Computed values

We ran r²SCAN on AgMg2GaS4 (I-42m) and found that its shear modulus is 21 GPa and its E is 57 GPa.
We ran Boltzmann equation in the hybrid HSE06 on rhombohedral perovskite LaCuO3 (temperature: 300) and found that its average phonon broadening relative to mode frequency at 300 K from the BTE with the HSE06 hybrid functional is 3.53 % and its ratio of coherences' conductivity κC to total lattice thermal conductivity at 300 K (Boltzmann equation, HSE06) is 14.23 %.
We ran r²SCAN on MnFeNS (Pna2_1) and found that its theoretical band gap Eg is 0.28 eV.
We ran Boltzmann equation in PET-OMat, on a structure that the potential relaxed and DFT didn't on Ba6CdMn4O15 (R32) (temperature: 300) and found that its average lattice thermal conductivity at 300 K from the Boltzmann transport equation with a machine-learned potential is 1.91 W/m·K, its κL along the highest-κL direction (BTE, MLIP, 300 K) is 2.66 W/m·K, its lattice thermal conductivity along the least conductive direction at 300 K (BTE, machine-learned potential) is 1.53 W/m·K, its highest-to-lowest directional ratio of lattice thermal conductivity κl at 300 K obtained by solving the BTE with a machine learning potential (MLP) is 1.74, its average lattice thermal conductivity without isotope scattering at 300 K from the Boltzmann transport equation with a machine-learned interatomic potential is 1.91 W/m·K and its mean frequency-normalised phonon linewidth at 300 K from MLIP-based Boltzmann transport is 3.34 %.
We ran r²SCAN on Hf3NiGe3 (C2/m) and found that its formation energy is -0.72 eV/atom.
We ran r²SCAN on MgHf5N6 (C2/m) and found that its electrical resistivity due to phonon scattering at 300 K along the least resistive direction is 17.89 μΩ·cm.
When ScV5C6 (C2/m) is calculated with r²SCAN, the density is 5.49 g/cm^3, the formation energy with respect to competing phases is 87 meV per atom, the crystal binding energy relative to isolated atoms is 6.62 eV/atom and the N(EF) is 0.44 per eV per atom.
When Ni4TaNb4Sb3O24 (P1) is calculated with r²SCAN+U, the mean atomic volume is 11.3 Å³/atom.
We ran r²SCAN, with independent particles on ReRu2Al3Ge2 (P4/mmm) (gap: HSE06, wavelength: 193, period: 100, width: 30, height: 150) and found that its index of refraction of the film at 193 nm is 2.58 and its optical constant k of the film at 193 nm is 2.81.
When Sr2Ir3O8 (C2/m) is calculated with r²SCAN, the formation energy is -1.61 eV/atom.
We ran r²SCAN+rVV10 on Sr3MgO (Pm-3m) and found that its shear modulus is 19 GPa and its E is 49 GPa.
When LaLu(BO3)2 (P-1) is calculated with r²SCAN, the formation energy is -3.31 eV/atom.